SOGGA predicts that Sr4ZnIn3(110) surface (space group P4/mmm, no. 123) (t_film = 8.3 Å) (remark: doubtful: it includes the strain energy of another functional's geometry) has a surface energy per unit area of 0.63 J/m².
r2SCAN gives the (110) surface of MoPd2 (space group Cmcm) (8.3 Å film) a surface energy per unit area of 2.82 J/m².
SG4 predicts that ordered LiTe0.5S1.5(001) surface (space group P2_1/c, no. 14) (t_film = 7.7 Å) (remark: doubtful: it includes the strain energy of another functional's geometry) has a surface energy per unit area of 0.24 J/m².
r²SCAN+SOC gives SrIr2SnSb(100) surface (space group P4/nmm, no. 129) (t_film = 6.6 Å) (remark: doubtful: it includes the strain energy of another functional's geometry) a surface energy per unit area of 0.98 J/m².
HSE06 predicts that Ta2SnO6(010) surface (space group C2/m, no. 12) (t_film = 5.8 Å) has a surface energy per unit area of 0.78 J/m².
MACE-MPA-0 (machine-learned potential) gives the (100) surface of Na2CdTiO4 (space group I-4) (7.6 Å film) a surface energy per unit area of 0.93 J/m².
LDA gives FeAs4(001) surface (space group C2/m, no. 12) (t_film = 9.3 Å) (remark: doubtful: it includes the strain energy of another functional's geometry) a surface energy per unit area of 1.38 J/m².
r²SCAN+SOC predicts that the (100) surface of Ti2MoGe2 (space group P4/mbm) (13.2 Å film) (remark: doubtful: it includes the strain energy of another functional's geometry) has a surface energy per unit area of 2.34 J/m².